Calculated properties

Si vacancy with added 3 H near the interface of pseudomorphic Si0.75Ge0.25 on Si(001), 3.4 Å from interface 1 on the Si0.75Ge0.25 side by TASK (remark: one site in one model; shallow levels aren't counted) → preferred charge state in the p-type limit (Fermi level at the Si0.75Ge0.25 VBM) 0.00 e, stable charge q at the Si0.75Ge0.25 conduction-band edge Fermi level position -1 e
interstitial H atom close to the interface of HfO2/SiO2 with Si0.75Ge0.25(001) pseudomorphically strained to Si, 0.0 Å into the Si0.75Ge0.25 from interface 1, the upper (001) face of Si0.75Ge0.25 against SiO2, bonded to 1 Ge + 1 Si at charge +1, bonded to 1 Si at charge -1 by TASK (remark: one site in one model; shallow levels aren't counted) → preferred charge state in the p-type limit (Fermi level at the Si0.75Ge0.25 VBM) 1 e, stable charge q at the Si0.75Ge0.25 conduction-band edge Fermi level position -1 e
interstitial H near the interface of SiO2 on relaxed Si0.75Ge0.25(001), 8.6 Å into the Si0.75Ge0.25 from interface 1, bonded to 2 Si at charge +1, bonded to 1 Si at charge -1 by r²SCAN (remark: one site in one model; shallow levels aren't counted; its depth differs with its charge) → preferred charge state in the p-type limit (Fermi level at the Si0.75Ge0.25 VBM) 1 e, stable charge q at the Si0.75Ge0.25 conduction-band edge Fermi level position -1 e